Computed values

We ran r2SCAN meta-GGA on Cd1 Cr2 O6 Ti1 (space group R3, rhombohedral) and found that its volume is 10.6 Å³ per atom.
When Cs2 Sr1 Te2 (space group Ibam, orthorhombic) is calculated with PET-OMAD-S+D3(BJ) (machine-learned potential), the volume is 48.3 Å³ per atom.
When Ge4 Lu1 Ti1 Zr4 (space group P4/m, tetragonal) is calculated with r2SCAN meta-GGA, the volume is 19.4 Å³ per atom.
When Ag3 Bi1 In1 Sn3 (space group Pmm2, orthorhombic) (under 4.5 GPa pressure) is calculated with DFT (PBEsol), the volume is 21.7 Å³ per atom.
When cubic CsFeO2 is calculated with DFT (PBEsol) (remark: not the ground state; doubtful), the volume is 17.9 Å³ per atom.
When InBiS2 (space group R-3m) is calculated with MACE-MPA-0 (machine-learned potential), the volume is 26.0 Å³ per atom.
When Rh5Cu3 (space group Cmmm) is calculated with MACE-MPA-0 (machine-learned potential), the volume is 13.5 Å³ per atom.
When Co8 Mn4 Ta3 V1 (space group Pm-3m, cubic) (under biaxial strain of +0.5% in the (111) plane) is calculated with DFT (PBEsol), the volume is 12.4 Å³ per atom.